Simulation summary

We ran r²SCAN on a Zn atom (bonded to 5 O; to 4 O without the defect; 3.77 Å from the defect) at an O vacancy (charge 0; the missing O was bonded to 2 In and 2 Zn; nearest metals Zn at 1.6 Å, In at 1.7 Å, In at 2.4 Å, Zn at 2.4 Å and Zn at 3.7 Å) in a-In–Ga–Zn–O with cation ratio In:Ga:Zn = 2:1:3 (remark: such values missed their lab check; a learned potential made the glass) and found that its C_Q(⁶⁷Zn) is -17.0 MHz and its quadrupolar asymmetry parameter ηQ is 0.16.
We ran HSE06 on r2SCAN geometries on a Zn atom (bonded to 5 O; to 4 O without the defect; 2.11 Å from the defect) at an O vacancy holding one H (charge +1; as H on metal; the missing O was bonded to 1 In and 3 Zn; nearest metals Zn at 1.9 Å, Zn at 2.0 Å, Zn at 2.1 Å, Zn at 2.7 Å and In at 3.0 Å) in amorphous InZnO_x (In/Zn = 1/1) (remark: such values missed their lab check; a learned potential made the glass; includes a lasting rearrangement of the glass) and found that its C_Q(⁶⁷Zn) is 35.2 MHz.
We ran HSE06 on r2SCAN geometries on a Zn atom (bonded to 4 O; 3.27 Å from the defect) at interstitial H (charge -1; as a hydroxyl; nearest metals In at 2.3 Å, Zn at 2.4 Å, Zn at 2.6 Å, In at 2.7 Å and Zn at 2.7 Å) in amorphous InZnO_x (In/Zn = 1/3) (remark: such values missed their lab check; a learned potential made the glass; it may ionize in a larger cell; metals trap two of the electrons, and in HSE06 such forms are almost never as stable as charge +1) and found that its C_Q(⁶⁷Zn) is -15.1 MHz.
When a Zn atom (bonded to 5 O; to 4 O without the defect; 3.73 Å from the defect) at interstitial H (charge -1; as a hydroxyl; nearest metals Ga at 2.5 Å, Ga at 2.6 Å, In at 2.7 Å, In at 2.7 Å and In at 2.8 Å) in a-In–Ga–Zn–O with cation ratio In:Ga:Zn = 2:1:1 is calculated with LAK on r2SCAN geometries (remark: such values missed their lab check; a learned potential made the glass; metals trap two of the electrons, and in HSE06 such forms are almost never as stable as charge +1; includes a lasting rearrangement of the glass), the C_Q(⁶⁷Zn) is 18.5 MHz.
We ran HSE06 on r2SCAN geometries on a Zn atom (bonded to 3 O; 3.89 Å from the defect) at an O vacancy (charge +2; the missing O was bonded to 4 Zn; nearest metals Zn at 1.9 Å, Zn at 2.4 Å, Zn at 2.7 Å, Zn at 2.8 Å and Ga at 3.1 Å) in amorphous GaZnO_x (Ga/Zn = 1/5) (remark: such values missed their lab check; a learned potential made the glass; includes a lasting rearrangement of the glass) and found that its C_Q(⁶⁷Zn) is 53.4 MHz.
When a Zn atom (bonded to 4 O at 1.92 to 2.09 Å) in amorphous GaZnO_x (Ga/Zn = 1/2) (defect-free, melt-quenched sample 2) is calculated with r2SCAN with semicore states (remark: such values missed their lab check; a learned potential made the glass), the C_Q(⁶⁷Zn) is 23.1 MHz.
When a Zn atom (bonded to 4 O at 1.91 to 1.98 Å) (the higher in coupling of 2 such) in amorphous In-Zn oxide (In:Zn = 1:5) (defect-free, quenched sample 2) is calculated with r²SCAN (remark: such values missed their lab check; a learned potential made the glass), the C_Q(⁶⁷Zn) is 26.0 MHz and the quadrupolar asymmetry parameter ηQ is 0.71.
When a Zn atom (bonded to 5 O at 1.96 to 2.27 Å) in amorphous In-Ga-Zn oxide (In:Ga:Zn = 1:2:1) (defect-free, quenched sample 3) is calculated with r²SCAN (remark: such values missed their lab check; a learned potential made the glass; the sign means little, as η is near 1), the C_Q(⁶⁷Zn) is 16.4 MHz and the quadrupolar asymmetry parameter ηQ is 0.90.
When a Zn atom (bonded to 4 O; 2.88 Å from the defect) at an O vacancy (charge 0; the missing O was bonded to 2 Ga and 2 Zn; nearest metals Ga at 1.4 Å, Ga at 1.6 Å, Zn at 2.3 Å, Zn at 2.8 Å and Zn at 2.9 Å) in amorphous GaZnO_x (Ga/Zn = 1/1) is calculated with r²SCAN (remark: such values missed their lab check; a learned potential made the glass), the C_Q(⁶⁷Zn) is 28.7 MHz and the quadrupolar asymmetry parameter ηQ is 0.85.
When a Zn atom (bonded to 4 O; 3.52 Å from the defect) at an O vacancy holding two H (charge 0; as two H on metals; the missing O was bonded to 2 In and 1 Zn; nearest metals In at 2.0 Å, In at 2.1 Å, Zn at 2.2 Å, Ga at 2.9 Å and Zn at 3.3 Å) in melt-quenched amorphous InGaZnO4 (quench rate 3 K/ps) is calculated with r²SCAN (remark: such values missed their lab check; a learned potential made the glass), the C_Q(⁶⁷Zn) is -23.0 MHz and the quadrupolar asymmetry parameter ηQ is 0.78.
When a Zn atom (bonded to 4 O; 3.23 Å from the defect) at an O vacancy holding one H (charge +1; as H on metal; the missing O was bonded to 1 Ga and 2 Zn; nearest metals Ga at 1.8 Å, Zn at 2.0 Å, Zn at 2.3 Å, Zn at 2.9 Å and Zn at 3.2 Å) in a-In–Ga–Zn–O with cation ratio In:Ga:Zn = 5:1:3 is calculated with LAK on r2SCAN geometries (remark: such values missed their lab check; a learned potential made the glass), the C_Q(⁶⁷Zn) is 12.5 MHz.
We ran LAK on r2SCAN geometries on a Zn atom (bonded to 4 O; 2.65 Å from the defect) at interstitial H (charge +1; as a hydroxyl; nearest metals Zn at 2.4 Å, Zn at 2.6 Å, Zn at 2.6 Å, Zn at 2.6 Å and Zn at 2.7 Å) in amorphous InZnO_x (In/Zn = 1/2) (remark: such values missed their lab check; a learned potential made the glass; the structure isn't a minimum in HSE06) and found that its C_Q(⁶⁷Zn) is -10.1 MHz.
When a Zn atom (bonded to 4 O; 3.56 Å from the defect) at an O vacancy (charge +2; the missing O was bonded to 1 Ga and 2 Zn; nearest metals Zn at 2.4 Å, Zn at 2.5 Å, Ga at 3.0 Å, Zn at 3.6 Å and Zn at 3.6 Å) in a-In–Ga–Zn–O with cation ratio In:Ga:Zn = 1:1:2 is calculated with HSE06 on r2SCAN geometries (remark: such values missed their lab check; a learned potential made the glass), the C_Q(⁶⁷Zn) is 25.4 MHz.
We ran HSE06 on r2SCAN geometries on a Zn atom (bonded to 4 O; 2.54 Å from the defect) at an O vacancy (charge +2; the missing O was bonded to 4 Zn; nearest metals Zn at 2.2 Å, Zn at 2.3 Å, Zn at 2.5 Å, Zn at 2.6 Å and Zn at 2.7 Å) in amorphous In-Ga-Zn oxide (In:Ga:Zn = 1:3:6) (remark: such values missed their lab check; a learned potential made the glass) and found that its C_Q(⁶⁷Zn) is 32.1 MHz.
When a Zn atom (bonded to 4 O; 3.38 Å from the defect) at an O vacancy (charge +2; the missing O was bonded to 1 In, 1 Ga and 1 Zn; nearest metals In at 2.2 Å, Zn at 2.3 Å, Ga at 2.8 Å, Zn at 3.1 Å and Zn at 3.4 Å) in a-In–Ga–Zn–O with cation ratio In:Ga:Zn = 1:1:4 is calculated with LAK on r2SCAN geometries (remark: such values missed their lab check; a learned potential made the glass), the C_Q(⁶⁷Zn) is -11.9 MHz.
When a Zn atom (bonded to 5 O; 3.74 Å from the defect) at an O vacancy (charge 0; the missing O was bonded to 3 In; nearest metals In at 1.8 Å, In at 1.8 Å, In at 2.1 Å, Ga at 3.6 Å and Zn at 3.7 Å) in a-In–Ga–Zn–O with cation ratio In:Ga:Zn = 3:1:2 is calculated with HSE06 on r2SCAN geometries (remark: such values missed their lab check; a learned potential made the glass), the C_Q(⁶⁷Zn) is 12.5 MHz.
We ran HSE06 on r2SCAN geometries on a Zn atom (bonded to 4 O; to 5 O without the defect; 2.36 Å from the defect) at interstitial H (charge +1; as a hydroxyl; nearest metals Ga at 2.3 Å, Ga at 2.3 Å, Zn at 2.4 Å, Zn at 2.5 Å and In at 2.6 Å) in amorphous In-Ga-Zn oxide (In:Ga:Zn = 2:2:1) (remark: such values missed their lab check; a learned potential made the glass; includes a lasting rearrangement of the glass) and found that its C_Q(⁶⁷Zn) is 23.5 MHz.
We ran r²SCAN on a Zn atom (bonded to 4 O; 2.74 Å from the defect) at interstitial H (charge -1; as H on metal; nearest metals Zn at 1.7 Å, In at 2.0 Å, Zn at 2.7 Å, In at 2.8 Å and In at 3.2 Å) in amorphous InZnO_x (In/Zn = 2/1) (remark: such values missed their lab check; a learned potential made the glass; usually not the lowest form at this charge) and found that its C_Q(⁶⁷Zn) is 32.7 MHz and its quadrupolar asymmetry parameter ηQ is 0.56.
When a Zn atom (bonded to 5 O at 1.96 to 2.24 Å) in a-In–Ga–Zn–O with cation ratio In:Ga:Zn = 1:3:2 (defect-free, melt-quenched sample 1) is calculated with LAK on r2SCAN geometries (remark: such values missed their lab check; a learned potential made the glass), the C_Q(⁶⁷Zn) is -20.4 MHz.
We ran LAK on r2SCAN geometries on a Zn atom (bonded to 4 O at 1.92 to 2.00 Å) in a-In–Ga–Zn–O with cation ratio In:Ga:Zn = 3:1:1 (defect-free, melt-quenched sample 2) (remark: such values missed their lab check; a learned potential made the glass) and found that its C_Q(⁶⁷Zn) is -15.7 MHz.
When a Zn atom (bonded to 5 O; 3.58 Å from the defect) at interstitial H (charge -1; as H on metal; nearest metals Zn at 1.6 Å, Zn at 1.7 Å, Ga at 2.8 Å, Zn at 3.3 Å and Ga at 3.3 Å) in a-In–Ga–Zn–O with cation ratio In:Ga:Zn = 2:1:2 is calculated with LAK on r2SCAN geometries (remark: such values missed their lab check; a learned potential made the glass; usually not the lowest form at this charge), the C_Q(⁶⁷Zn) is -23.0 MHz.
We ran LAK on r2SCAN geometries on a Zn atom (bonded to 5 O; 2.82 Å from the defect) at interstitial H (charge +1; as a hydroxyl; nearest metals Ga at 2.3 Å, Zn at 2.5 Å, Ga at 2.5 Å, Ga at 2.5 Å and Zn at 2.8 Å) in a-In–Ga–Zn–O with cation ratio In:Ga:Zn = 1:4:1 (remark: such values missed their lab check; a learned potential made the glass) and found that its C_Q(⁶⁷Zn) is -17.2 MHz.
We ran r²SCAN on a Zn atom (neighbours O at 1.90, 1.97, 2.00 and 2.06 Å; nearest metal Zn at 3.18 Å; 2.22 Å from the defect) at interstitial H (charge +1; as a hydroxyl; nearest metals Zn at 2.2 Å, Zn at 2.6 Å, In at 2.6 Å, In at 2.7 Å and In at 2.8 Å) in a-In–Ga–Zn–O with cation ratio In:Ga:Zn = 4:2:3 (remark: such values missed their lab check; a learned potential made the glass) and found that its C_Q(⁶⁷Zn) is 18.6 MHz and its quadrupolar asymmetry parameter ηQ is 0.54.